DFT results

| compound | system | functional | remark | core-level O 1s binding-energy shift (relative to O bonded to H and C in gaseous Hacac, after adding the adsorbate-free surface's work function) [eV] | initial-state part of the O 1s shift (relative to O bonded to H and C in gaseous Hacac, after adding the adsorbate-free surface's work function) [eV] | final-state (screening) part of the O 1s shift (relative to O bonded to H and C in gaseous Hacac, after adding the adsorbate-free surface's work function) [eV] |
|---|---|---|---|---|---|---|
| adsorbate-free Pt(111) | O atom (bonded to H and C; donating an H bond to O) of intact adsorbed acetylacetone (enol), coverage 0.94 per nm² | r2SCAN ΔSCF on r2SCAN+rVV10 geometries | not checked against measurements | -0.69 | 1.91 | -2.60 |